DFT results

With r²SCAN+rVV10, we obtain for NaCl(100) with a SnO(001) overlayer a work of separation of 0.296 J/m², a shortest distance across of 3.30 Å and an interface dipole of 0.0894 eV.